* tetragonal Hf$_2$TiN$_3$ (I4/mmm, no. 139), applied [110]–[001] shear of +3%: PET-OMat-S (machine-learned potential) energy relative to the unstrained cell 3.584 meV/atom, shear stress 3.438 GPa
* rhombohedral Sc$_2$BiFeO$_6$ (R3, no. 146), ε$_{biax}$ = +1.5% in the (11$\bar{2}$0) plane: PET-OMat-S (machine-learned potential) energy relative to the unstrained cell 3.706 meV/atom, mean in-plane stress, positive in tension 3.090 GPa